Simulation summary

ZrNb2AlC2 in P63/mmc / r2SCAN / r2SCAN plasma frequency 3.78 eV / ρ(300 K) for 8 nm × 8 nm wire from r2SCAN 26.0 uOhm cm / phonon-limited resistivity at 77 K from the Ziman formula (r2SCAN) 1.49 uOhm cm / r2SCAN Drude scattering time τ at 300 K 18.2 fs / r2SCAN phonon-limited TCR at 300 K 0.477 % per K / resistivity anisotropy ρ_max/ρ_min (r2SCAN) 4.75
Dion–Jacobson Nb₃Sr₂RbO₁₀ / TASK / calculated bandgap 2.4 eV
cubic AlZrAg₂ in #225 / r2SCAN / heat of formation -0.2 eV/atom
rhombohedral NiGeF₆ in #148 / r2SCAN / shear modulus 41 GPa / Young's modulus 93 GPa